Computed values

| compound | symmetry | functional | result |
|---|---|---|---|
| Pb3(AsO4)Br3 | R3m | r²SCAN + SOC | valence spin splitting 57 meV; conduction spin splitting 110 meV |
| orthorhombic CmSi3N5 | P212121 | r²SCAN shifted to the HSE06 gap | refractive index at 589 nm (along a) 2.19; refractive index at 589 nm (along b) 2.18; refractive index at 589 nm (along c) 2.17 |
| tetragonal Mg2Rh5AlB2 | P4/mbm | r²SCAN | absorption of a small sphere in water (400 to 700 nm) 19 μm²/μm³; absorption of a small sphere in water (700 to 1350 nm) 7.2 μm²/μm³ |
| triclinic KSnS3 | P-1 | HSE | calculated least direct gap 2.47 eV; calculated band gap with spin-orbit coupling 2.30 eV; calculated least direct gap with spin-orbit coupling 2.48 eV |
| orthorhombic Ca2GeN2 | Cmce | r²SCAN | permittivity at 633 nm (ε1) 6.3; permittivity at 633 nm (ε2) 1.6 |
| monoclinic RbPbMnBr5 | C2/c | r²SCAN+U+rVV10 | electrons per atom (filled shells, Rb 4p) 6.0; band centre from the valence band top (filled shells, Rb 4p) -9.68 eV; electrons per atom (filled shells, Pb 6s) 2.0; band centre from the valence band top (filled shells, Pb 6s) -6.45 eV; electrons per atom (filled shells, Pb 6p) 1.4; electrons per atom (filled shells, Mn 3d) 5.2 |
| CaAgFeF6 | P42nm | r²SCAN+U | hole mass (in the ab plane) 3.8 m_e |
| orthorhombic Sr3Pd3In8 | Immm | r²SCAN | mean Bader basin volume (Sr) 20.3 Å³; mean Bader basin volume (Pd) 24.7 Å³; mean Bader basin volume (In) 27.2 Å³ |
| MgAu5Zn | P4/mmm | r²SCAN | mean interband ε2 from 800 to 2500 nm 39 |
| orthorhombic La5Ir2Pt2 | Cmce | r²SCAN | absorption of a small sphere in water (400 to 700 nm) 15 μm²/μm³; absorption of a small sphere in water (700 to 1350 nm) 5.1 μm²/μm³ |
| trigonal Zr2Pd3In | P-3m1 | r²SCAN | states at the Fermi level 0.62 per eV per atom |
| orthorhombic LaZnIn2 | Cmcm | r²SCAN | nearest neighbours (Zn–In) 2.67 Å; nearest neighbours (In–In) 2.78 Å; nearest neighbours (La–Zn) 3.31 Å |